Computed values

Formula  Space group  Method  Result
CdCu2O4Sn  #25  r²SCAN  density of electronic states g(E) within roughly 0.2 eV on either side of the Fermi level 0.165 states/eV per atom; spin polarization ratio near the Fermi energy -8.03 %; maximum site-projected spin moment 0.585 μ_B
RhTa  #129  SCAN+rVV10  density of electronic states g(E) within roughly 0.2 eV on either side of the Fermi level 0.809 states/eV per atom; average Fermi velocity 4.157 10⁵ m/s
GeSc4SiTe2  #10  AM05  density of electronic states g(E) within roughly 0.2 eV on either side of the Fermi level 0.200 states/eV per atom
S2Se4Sn2Ta  #8  r²SCAN  density of electronic states g(E) within roughly 0.2 eV on either side of the Fermi level 0.204 states/eV per atom